Computed values

Q: What does HSE12s give for O(i)^0 in monoclinic La6PtSe5 [C2/m] (36-atom supercell)?
A: The electronic DOS in a window of about ±0.4 eV centered on the Fermi energy is 0.458 states/eV per atom.

Task: estimate the HSE result for Zn(Ga) in tetragonal Ti2MoGa2 [P4/mbm] (site fraction 1/12).
Answer: substitution energy 1.30 eV